Computed values

1. triclinic Cd8ZnHg3S2Se10 (P1, #1): PBE ΔH_f -0.53 eV/atom